First-principles data

formula	symmetry	case	functional	remark	result	experiment
Fe(H3SiO4)(H2O)5⁺ (aq)	-	octahedral, quintet, ligand bound by 1 O, protonated at O ×3; ligand, in any protonation state: silicate	ωB97M-V/SMD//B3LYP-D4 with no outer waters	-	IAO charge on Fe 1.42 e; total IAO charge on coordinated H3SiO4 -0.72 e; IAO charge per coordinated H2O (avg.) 0.06 e; net atomic charge of the most positive H from IAO population analysis 0.432 e; unpaired spin population on the Fe atom 3.78	-
W	Im-3m	interstitial B, in the lowest form on its migration path	DFT-PBEsol	this method missed its lab check	relaxation volume ΔV_rel 9.4 Å^3	-
GaAs (space group F-43m) doped with 8.1×10²⁰ cm⁻³ C occupying 3.7% of the Ga sublattice	-	periodic array of neutral dopants, at the undoped r2SCAN lattice, no spin-orbit coupling	LAK on r2SCAN geometries	not checked against measurements	L-valley offset from the conduction band edge in the undoped material 0.272 eV	-
*MoOCl4 → *MoCl4 + *O on Mo(110) predosed with hydrogen to 10.7 atoms nm⁻²	-	1.12 nm² cell	harmonic transition-state theory on r2SCAN+rVV10//rev-vdW-DF2	the same calculation in rev-vdW-DF2 missed its lab check on clean surfaces' barriers; an adsorbed state may be short-lived; it may split as it lands; the layer rearranges into a higher form than its reference, and a lower one may exist; no saddle, as the path falls straight to the products; may be too fast, as any rise to the separated fragments isn't counted	200 °C forward rate constant, log10(k/s⁻¹) 11.6; 300 °C forward rate constant, log10(k/s⁻¹) 11.7; 400 °C forward rate constant, log10(k/s⁻¹) 11.8	-
melt-quenched amorphous InGaZnO4 (quench rate 270 K/ps)	-	O atom (bonded to 1 In and 2 Ga; 2.92 Å from the defect) at interstitial H (charge -1; as H on metal; nearest metals Ga at 1.7 Å, In at 2.3 Å, Ga at 2.5 Å, Ga at 2.6 Å and Zn at 3.1 Å)	DFT (r2SCAN)	such values missed their lab check; a learned potential made the glass; usually not the lowest form at this charge	C_Q(¹⁷O) 3.37 MHz; electric field gradient asymmetry parameter 0.84	-
gaseous MgF2	-	name: magnesium difluoride	CCSD(T)//ωB97X-D3(BJ)	-	vertical IP 13.96 eV	-
monoclinic HfO2	P21/c, No. 14	substitutional F impurity at the O site adjacent to a vacancy on the O sublattice, on the O site with 3 Hf neighbours at a mean 2.08 Å and the O site with 3 Hf neighbours at a mean 2.08 Å, net spin 0 μB at charge +3 and 1 μB at charge +2	hybrid DFT (HSE06)	the pair isn't bound at some charges; such barriers missed their lab check, and real ones can be far lower	classical thermal barrier for electron capture from the 1D configuration-coordinate model, starting charge state +3 0.20 eV; E_b (Marcus), electron capture, q = +3 0.16 eV	-
elementary step SiC* → C* + Si* on NiAl(110) (Al/Ni-terminated)	-	-	RPBE//rev-vdW-DF2	not checked against measurements	Δ_rE for separately adsorbed species 0.02 eV	-
aqueous half-reaction [MoOF(OH)2(H2O)2] + e⁻ ⇌ [MoF(OH)4(H2O)]⁻	-	-	LC-ωPBE-D3(BJ)/SMD//B3LYP-D4 with no outer waters and a literature proton hydration energy	the same calculation in ωB97M-V/SMD missed its lab check; the method's mean absolute error on like measurements is 0.44 V	E⁰ vs. standard hydrogen electrode -0.71 V	-
vacancy-compensated HfO2:Y (space group Pca21, 6.25 at.% Y on a cation basis, 1.56% of O sites empty, dopants filling neighboring cation planes ⊥ c in turn)	-	stress-free, Hf30Y2O63 cell, single domain, axis 1 the long one and 3 along the polarization as counted from fluorite	DFT (r2SCAN)	not checked against measurements	elastic stiffness constant C11 373 GPa; elastic stiffness constant C22 399 GPa; elastic stiffness constant C33 392 GPa; elastic stiffness constant C23 130 GPa; elastic stiffness constant C13 109 GPa; elastic stiffness constant C12 146 GPa	-
a-In–Ga–Zn–O with cation ratio In:Ga:Zn = 3:1:2	-	O atom (bonded to 3 In and 1 Ga at 2.13 to 2.38 Å), defect-free, quenched sample 2	HSE06 on r2SCAN geometries	such values missed their lab check; a learned potential made the glass	C_Q(¹⁷O) 3.60 MHz	-
LiC6	P6/mmm	-	LAK	not checked against measurements	ballistic-limit conductance per cross-sectional area, current crossing the (0001) plane 0.310 ×10¹⁵ S/m²; ballistic-limit conductance per cross-sectional area, current crossing the (10-10) plane 0.711 ×10¹⁵ S/m²; ballistic-limit conductance per cross-sectional area, current crossing the (11-20) plane 0.702 ×10¹⁵ S/m²; ballistic-limit conductance per cross-sectional area, current crossing the (10-11) plane 0.541 ×10¹⁵ S/m²; average Sharvin conductance per unit area over all plane orientations 0.592 ×10¹⁵ S/m²	-
the gas-phase ion-pair formation e⁻ + GeClI2 → GeClI⁺ + I⁻ + e⁻	-	-	r2SCAN-D4//ωB97X-D3(BJ)	not checked against measurements	thermodynamic energy threshold E_thr at 0 K 7.43 eV	-
4H-CSi	-	substitutional Se impurity at the C site, in its lowest form at each charge	hybrid DFT (HSE06)	not checked against measurements	ΔE_form at ε_vol = -1.5% (hydrostatic), q = +2, E_F at VBM 286 meV; ΔE_form at ε_vol = +1.5% (hydrostatic), q = +2, E_F at VBM -279 meV; strain-induced shift in formation energy under -2% in-plane biaxial strain on (001), q = +2, E_F = E_VBM 880 meV; strain-induced shift in formation energy under +2% in-plane biaxial strain on (001), q = +2, E_F = E_VBM -492 meV; E_form(ε = -1%) − E_form(ε = 0), uniaxial σ ∥ [100], q = +2, E_F = E_V, lowest-energy orientation 274 meV; E_form(ε = +1%) − E_form(ε = 0), uniaxial σ ∥ [100], q = +2, E_F = E_V, lowest-energy orientation -65 meV	-
Cu4Al	P213	-	DFT (r2SCAN)	-	a-axis length 6.246 Å	-
clean C54 TiSi2(001) surface	-	surface Ti atom (bonded to 8 Si, and to O of the adsorbate; level with the adsorbate-free surface's top heavy atom; one of 2 alike) beside intact adsorbed CF3COOH, coverage 0.64 per nm²	r2SCAN on r2SCAN+rVV10 geometries	the thin slab distorts; the surface is metastable, as it has a lower form	ground-state partial charge on Ti from Bader analysis 1.29 e; final-state Bader charge of Ti, including the core-hole charge 0.89 e	-
clean ruthenium (0001) surface	-	reaction Hf(OtBu)4 → Hf(OtBu)3* + OtBu* (Hf(OtBu)4 = tetrakis(tert-butoxo)hafnium) at a full inhibitor layer of bis(dimethylamino)dimethylsilane (bound by SiMe2(NMe2)2 → SiC6H17N2* + ½ H2; 1.9 per nm²), less one molecule per cell,, 1.57 nm² cell	r2SCAN+rVV10	-	partial charge of the reacting Ru atom at the transition state from Bader analysis 0.17 e; partial charge of the reacting Hf atom at the transition state from Bader analysis 2.58 e; partial charge of the reacting O atom at the transition state from Bader analysis -1.16 e	-
Ca-Zn compound CaZn5	P6/mmm, No. 191	-	DFT-PBEsol	-	a-axis length 5.2796 Å; cell parameter along the c axis 4.1569 Å	a = 5.4, c = 4.22 Å (Zn5Ca type)
Hf(CH3O)4 + Si2H6 → Hf(CH3O)3(SiH3) + SiH3OCH3 (silylation, gas phase)	-	-	ωB97X-D3(BJ)	-	interatomic distance R(Hf-Si) of the newly created bond in the first product 2.73 Å; Hf-Si Mayer BO (bond formed, product 1) 0.85; net atomic charge of Hf in the first product by Hirshfeld partitioning 0.76 e; Si-O bond length in the second product (bond formed by the reaction) 1.65 Å; Mayer bond order of the new Si-O bond in the second product 1.13; Hirshfeld charge at the Si center of the second product 0.38 e	-
amorphous In-Ga-Zn oxide (In:Ga:Zn = 1:1:2)	-	O atom (neighbours Ga at 1.91 Å (which has 5 O), Zn at 1.92 Å (4 O), In at 2.09 Å (6 O), Zn at 2.43 Å (5 O)), defect-free, quenched sample 3, 1 eV broadening, energy scale calibrated to ZnO's measured peak	r2SCAN with a full core hole	not checked against measurements; a learned potential made the glass	O K-edge absorption cross section at the 1st of 4 peaks 0.83 Mb; O K-edge absorption cross section at the 2nd of 4 peaks 0.71 Mb; photoabsorption cross-section σ at the 3rd of 4 O K-edge peaks 0.97 Mb; O K-edge absorption cross section at the 4th of 4 peaks 0.34 Mb	-
SiGe (space group F-43m) doped with 8.7×10²⁰ cm⁻³ Bi occupying 3.7% of the Ge sublattice	-	ordered alloy, periodic array of neutral dopants, at the undoped r2SCAN lattice, no spin-orbit coupling	LAK on r2SCAN geometries	not checked against measurements	E_F − E_C (undoped host with the same number of electrons in jellium) 0.252 eV	-
gas-phase reaction SiH3(NHtBu) → SiH2 + tBuNH2	-	-	ωB97M-V//PBE0-D3(BJ)	not checked against measurements	ΔH_298K for the reaction 267.8 kJ mol⁻¹; reaction Gibbs free energy at 298 K and 1 bar 222 kJ mol⁻¹; reaction Gibbs free energy at 500 K and 1 bar 190 kJ mol⁻¹; reaction Gibbs free energy at 700 K and 1 bar 159 kJ mol⁻¹	-
ZrO2	Pca21	Rh on Zr's site	DFT (r2SCAN)	-	Rh–O nearest-neighbour bond length for charge -2 2.07 Å; rhodium displacement from the lattice site in the -2 charge state 0.36 Å; Rh–O nearest-neighbour bond length for charge -3 2.00 Å; rhodium displacement from the lattice site in the -3 charge state 0.95 Å	-
gas-phase protolysis Al(CH3CH(CH3)O)(CH3)2 + HCl → Al(CH3CH(CH3)O)(CH3)Cl + CH4	-	-	ωB97M-V//ωB97X-D3(BJ)	this method missed its lab check on activation energies	enthalpic barrier at 298 K from infinitely separated reactants along the singlet reaction path 7.6 kJ mol⁻¹	-